At the r2SCAN+U level, CrTi(BO3)2 (space group R-3) shows a net spin moment of 0.00 Bohr magnetons per atom.
According to HSE06, orthorhombic AlLiS2 (space group Pna21) has a V/N of 19.9 A^3/atom.
According to PBE, monoclinic Zn2CsF5 (space group Cc) has a V/N of 18.7 A^3/atom.
According to r2SCAN+U, triclinic Al2Ni3Li2O8 (space group P1) has a V/N of 8.9 A^3/atom.
At the PBEsol level, orthorhombic Au3Na2CsS3 (space group Pmma) shows a heat of formation of -0.67 eV atom⁻¹.
According to r2SCAN+rVV10, monoclinic InCsBr3 (space group P21/c) has a density ρ of 4.39 g/cc, a decomposition energy (negative if stable) of 21 meV per atom and a cohesive energy of 2.99 eV atom⁻¹.
According to HSE06, orthorhombic AlMn2NaO6 (space group Cmcm) has a calculated band gap of 4.20 eV.
According to r2SCAN+U, triclinic Mo2CrO5 (space group P-1) has a density ρ of 5.87 g/cc and a decomposition energy (negative if stable) of 66 meV per atom.
At the r2SCAN level, monoclinic V3O6H (space group Cm) shows a heat of formation of -2.41 eV atom⁻¹.
At the PBE level, tetragonal ZrGeSb (space group P4/nmm) shows a net spin moment of 0.00 Bohr magnetons per atom.
At the r2SCAN+rVV10 level, trigonal Al3O6B (space group P-3) shows a calculated smallest valence-to-conduction band separation at the same k-point of 6.85 eV.
According to r2SCAN+rVV10, palmierite-type Ba3Nb2O8 (space group R-3m) has a net spin moment of 0.00 Bohr magnetons per atom.